First-principles data

compound, case, functional, remark, log10 of the first-order rate constant in s⁻¹ for barrier crossing from the adsorbed state at 800 °C, log10 of the first-order rate constant in s⁻¹ for barrier crossing from the adsorbed state at 1000 °C
H-Si(111) surface, "reaction BCl3(g) + H* → BCl2* + HCl(g) (exchange with a surface group; the two bonds swap partners) at a surface Si atom, simulation cell of area 1.15 nm²", transition-state theory on HSE06-D3(BJ)//r²SCAN+rVV10, not checked against measurements, 5.1, 6.3